{"formula": "reaction Al(C2H5)3* + ZrF4* → Al(C2H5)3F* + ZrF3* on Al-terminated D023-ZrAl3(110)", "xc": "rev-vdW-DF2", "remark": "the barrier may be too low, as DFT didn't follow the whole path", "length of the breaking Zr-F bond in the transition state [Å]": 2.28, "Al-F separation at the saddle point for the nascent bond [Å]": 2.57, "ν_imag of the transition state (magnitude, slab frozen) [cm-1]": 45, "q_Bader(ads) at the TS [e]": -0.98, "change in forward activation energy on including zero-point energy [eV]": 0.01}
{"formula": "the reaction ZrF3* → ZrF2* + F* on Si-terminated ZrSi2(021) (axes c < a < b)", "xc": "rev-vdW-DF2", "length of the breaking Zr-F bond in the transition state [Å]": 2.28, "ν_imag of the transition state (magnitude, slab frozen) [cm-1]": 58, "q_Bader(ads) at the TS [e]": -0.17, "change in forward activation energy on including zero-point energy [eV]": -0.02}